DFT results

scalar-relativistic r2SCAN gives an isolated pair of neutral K and Ta atoms (lowest electronic state found, the interaction energy over the bare nuclei's repulsion) (remark: not checked against measurements; lacks spin-orbit coupling, which matters here) a screening function χ at an internuclear separation of 1.6 Å of 0.00100, a screening function χ at an internuclear separation of 1.8 Å of 0.000504, a screening function χ at an internuclear separation of 2 Å of 0.000255, a screening function χ at an internuclear separation of 2.2 Å of 0.000117, a screening function χ at an internuclear separation of 2.4 Å of 1.85e-05 and a screening function χ at an internuclear separation of 2.6 Å of -4.87e-05.
scalar-relativistic r2SCAN gives the oxygen–chromium neutral-atom pair in isolation (lowest electronic state found, the interaction energy over the bare nuclei's repulsion) (remark: not checked against measurements) a screening function χ at an internuclear separation of 0.125 Å of 0.430, a screening function χ at an internuclear separation of 0.15 Å of 0.376, a screening function χ at an internuclear separation of 0.2 Å of 0.287, a screening function χ at an internuclear separation of 0.25 Å of 0.222, a screening function χ at an internuclear separation of 0.3 Å of 0.176 and a screening function χ at an internuclear separation of 0.35 Å of 0.143.